Calculated properties

At the DFT-r2SCAN level, tetragonal HfRhAu [P4/nmm, no. 129] shows a R at λ = 450 nm of 42 %, a R at λ = 550 nm of 42 %, a R at λ = 633 nm of 36 % and a R at λ = 650 nm of 36 %. At the DFT-r2SCAN level, tetragonal Ir<sub>5</sub>Pt [P4/mmm, no. 123] shows a R at λ = 450 nm of 75 %, a R at λ = 550 nm of 74 %, a R at λ = 633 nm of 76 % and a R at λ = 650 nm of 77 %.